{"formula": "tetragonal TaAs", "sg": "I41md", "case": "free-standing [110] NW (diameter 0.6 nm), 8 atoms per repeat, as Ta4As4, 300 K, current along the wire", "xc": "r2SCAN meta-GGA", "remark": "not checked against measurements; partly reconstructed from the ideal cut", "ballistic conductance for a Fermi level shift of -0.2 eV [G₀]": 2.97, "ballistic conductance for a Fermi level shift of -0.1 eV [G₀]": 3.00, "ballistic conductance for a Fermi level shift of +0.1 eV [G₀]": 3.00, "ballistic conductance for a Fermi level shift of +0.2 eV [G₀]": 2.98}
{"formula": "bond scission of adsorbed CH2CHC that gives CHCHC* and H* on rhodium (211)", "xc": "rev-vdW-DF2", "remark": "not checked against measurements", "reaction energy with each species adsorbed separately [eV]": -0.27}